Calculated properties

formula & system & method & remark & gas-phase electronic part of the Gibbs energy barrier at 25 °C [kJ/mol] & continuum solvation part of the Gibbs energy barrier at 25 °C [kJ/mol] & zero-point part of the Gibbs energy barrier at 25 °C [kJ/mol] & thermal enthalpy part of the Gibbs energy barrier at 25 °C [kJ/mol] & entropic (-TΔS) part of the Gibbs energy barrier at 25 °C [kJ/mol] \\
\hline
Ge(OH)$_3$-OSi(OH)$_3$ + HF$_2$⁻ reaction (aqueous, Ge-O cleavage, SiGe oxide cluster model) & 3 extra explicit H2O, [etchant] = 1 M, associative pathway & ωB97M-V/SMD//B3LYP-D4 & this method missed its lab check & 47.5 & -15.1 & -5.7 & -3.2 & 6.9 \\
water-induced Si–Si bond scission in the SiH(OH)$_2$-SiH$_3$ cluster model of silicon in aqueous solution & direct pathway with no adduct intermediate, in pure water, 3 extra water molecules treated explicitly & ωB97M-V/SMD//B3LYP-D4 & this method missed its lab check & 77.7 & -35.6 & 6.4 & -3.3 & 48.7 \\
Ge–H oxidation in GeH$_2$(SiH$_3$)–H (SiGe model cluster) by HO$_2$⁻(aq) & microsolvated by 3 additional waters, 1 mol/L etchant, concerted oxidation & ωB97M-V/SMD//B3LYP-D4 & this method missed its lab check; B3LYP-D4 and ωB97M-V disagree, so the saddle may be misplaced; probably too high, as this functional overestimates saddles with a long O-O bond; ωB97M-V's barriers for Ge and SiGe are far above those from measured etch rates & 91.2 & 6.9 & -4.4 & 2.6 & 41.4 \\
aqueous oxidation of the Si-H bond of SiH(SiH3)2-H (a cluster model of silicon) by H2O2 with HCl & one-step oxidation mechanism, with 3 additional explicit waters, etchant as a preformed complex at 1 M & ωB97M-V/SMD//B3LYP-D4 & this method missed its lab check; probably too high, as this functional overestimates saddles with a long O-O bond & 64.9 & 32.9 & -6.0 & 2.7 & 45.8 \\
oxidation of the Si–Si bond in the silicon cluster model SiH(SiH$_3$)$_2$–SiH$_3$ by aqueous peracetic acid & microsolvated by 3 additional waters, 1 mol/L etchant, concerted oxidation & ωB97M-V/SMD//B3LYP-D4 & this method missed its lab check & 102.9 & -45.0 & -0.6 & -0.8 & 51.7 \\
aqueous Si–O scission in a Si(OH)$_2$F-OSiH$_3$ cluster used to model SiO$_2$ (H2O as the attacking species, H$_2$PO$_4$⁻ as the assisting anion) & 3 extra explicit H2O, [etchant] = 1 M, associative pathway & ωB97M-V/SMD//B3LYP-D4 & this method missed its lab check & 101.6 & -59.6 & 0.6 & -3.6 & 10.1 \\
aqueous cleavage of the Ge-H bond of GeH(GeH3)2-H (a cluster model of germanium) by HF with acetic acid & direct mechanism with no adduct intermediate, 3 additional explicit waters, preformed etchant complex at 1 mol/L & ωB97M-V/SMD//B3LYP-D4 & this method missed its lab check; ωB97M-V's barriers for Ge and SiGe are far above those from measured etch rates & 111.4 & -24.9 & -7.3 & 1.6 & 54.1 \\
oxidation of the Ga–As bond in the GaAs cluster model Ga(OH)$_2$(H$_2$O)-AsH$_2$ by H$_2$O$_2$ in aqueous solution & 4 additional explicit water molecules, 1 M etchant, stepwise oxidation & ωB97M-V/SMD//B3LYP-D4 & this method missed its lab check; probably too high, as this functional overestimates saddles with a long O-O bond; the metal has fewer neighbors than in many solids, so may react far more easily than its film; the metal may hold too few waters; ωB97M-V's barriers on metals are below measured ones & 155.1 & -36.0 & -8.8 & 2.1 & -2.8 \\
the aqueous cleavage of the Ge-Ge bond of Ge(SiH3)2(OH)-GeH3 (a cluster model of SiGe) by F⁻ & 3 further explicit waters, etchant at 1 mol/L, direct path with no adduct & ωB97M-V/SMD//B3LYP-D4 & this method missed its lab check; ωB97M-V's barriers for Ge and SiGe are far above those from measured etch rates & 0.8 & 86.2 & -8.9 & -0.2 & 53.4 \\
Ge(OH)$_3$-F + H$_3$O⁺(aq) (acid hydrolysis, Ge–F cleavage) & 3 extra explicit H2O, [etchant] = 1 M, associative pathway & ωB97M-V/SMD//B3LYP-D4 & this method missed its lab check; probably too high, as the hydronium must stay beside the bond & -23.6 & 28.0 & 5.7 & -7.7 & 67.6 \\
the aqueous cleavage of the Si-O bond of Si(OSiH3)(OH)2-OSiH3 (a cluster model of SiO2) by water (helped by NH3) & 3 further explicit waters, etchant at 1 mol/L, associative path & ωB97M-V/SMD//B3LYP-D4 & this method missed its lab check & -11.8 & -4.5 & 18.8 & -6.8 & 71.9 \\
the aqueous cleavage of the Si-H bond of SiH(GeH3)F-H (a cluster model of SiGe) by water & 3 further explicit waters, in pure water, associative path & ωB97M-V/SMD//B3LYP-D4 & this method missed its lab check & 57.9 & -16.4 & -6.1 & -0.4 & 41.1 \\